Calculated properties

MgPbSSe(112̄0) surface (P6̄m2, #187), 10.0 Å slab / HISS (remark: doubtful: it includes the strain energy of another functional's geometry) / surface energy γ: 0.41 J/m²
Au₂CuZn₄ (R3̄m, #166), neutral Cu vacancy (V_Cu), periodic cell with 28 atoms / r2SCAN / average outward movement of the atoms coordinating the defect site: -0.023 angstrom / maximum host-atom displacement Δr_max: 0.065 angstrom
Pd₄Cu₃In₂ (C2/m, #12) / PET-MAD-S 1.6 (machine-learned potential) / Debye temperature derived from elastic moduli: 256.4 K
RbTlI₂(112̄0) surface (R3m, #160), 12.3 Å slab / r2SCAN+SOC (remark: doubtful: it includes the strain energy of another functional's geometry) / surface energy γ: 0.15 J/m²